Within r²SCAN, TbMnSi in Pnma is found to have an unscreened Drude plasma frequency ħω_p of 1.84 eV, a lowest principal unscreened plasma frequency of 1.53 eV, a lowest-energy plasmon of 15.73 eV, a solar absorptance of an opaque sample of 50 %, a visible light transmittance of a 10 nm film of 28 % and a width of the energy range where the principal components of Re ε differ in sign of 0.00 eV.